{"formula": "Si", "sg": "Fd-3m", "case": "ordered C-for-Si substitution (1 per 16 Si sites), electrically neutral F-43m cell of Si15C, shear loading along [11-2] on (111), fully relaxed apart from the imposed shear", "xc": "DFT (r2SCAN)", "remark": "not checked against measurements; earlier instabilities weren't tested", "ideal shear strength (first maximum of the true stress) [GPa]": 8.81, "engineering shear strain γ at the ideal shear strength [%]": 28, "relative change in ideal shear strength τ_max vs. the pure host [%]": -6.9}